Computed values

V2RhCoGe2 (space group Pmn2_1, orthorhombic) | GGA-PBEsol | energy of formation: -0.39 eV/atom
Pd5PtGe3(010) surface (space group Amm2, orthorhombic), 5.8 Å film | vdW-DF-cx (remark: doubtful: it includes the strain energy of another functional's geometry) | surface energy: 1.74 J/m2
HfNiGeSi(100) surface (space group Pmn2_1, orthorhombic), 7.8 Å film | GGA-PBEsol | computed band gap: 0.00 eV
CuAu-ordered GaAlN2 (space group P-4m2, tetragonal), V_Ga^{0}, 32-atom cell, from the pure elements | GGA-PBE (remark: doubtful: it includes the strain energy of another functional's geometry) | defect formation energy: 6.86 eV
CsCl-type RuAl | GGA-PBE | density of states within about 0.2 eV of the Fermi level: 0.767 states/eV per atom | mean Fermi velocity: 5.710 10⁵ m/s
In2TeSe (space group Pmn2_1, orthorhombic), ultrathin sheet, 2 layers | HSEsol | computed smallest direct gap: 1.591 eV
Al5In3N4P4 (space group Cm) | GGA-PBE | computed band gap: 0.00 eV
SrSi2, (11-20)-oriented film, about 10 Å thick, with La for the outermost Sr | GGA-PBE | work function: 3.81 eV